First-principles data

- ordered Ge₀.₅Si₂.₅N₄ (F4̄3m, No. 216), +1.6% strain along the [111] axis, no transverse cell relaxation: hybrid DFT (HSE06) theoretical E_gap 4.7 eV
- calcite-type BGaO₃ (R3̄c, No. 167): HSE12s theoretical E_gap 6.7 eV
- Al₂N₄SnZn (Pm, No. 6), in the Sc₂ZnSnN₄ lattice: HSEsol theoretical E_gap 1.6 eV
- BeTe₃Zn₂ (P3m1, No. 156), at 0.5 gigapascals: hybrid DFT (HSE06) theoretical E_gap 2.7 eV
- wurtzite AsB: AM05 theoretical E_gap 1.1 eV; vs measured: AsB (zincblende, F-43m): band gap 1.82 eV
- Ag₃Mg₂Ni (R3̄m, No. 166), in the Mg₂NiCu₃ lattice: revTPSS theoretical E_gap 0.0 eV
- NbPtSi (P63mc): hybrid DFT (HSE06) theoretical E_gap 0.0 eV
- zinc-blende TeZn: hybrid DFT (HSE06) theoretical E_gap 2.3 eV; vs measured: band gap 2.26 eV (298 K)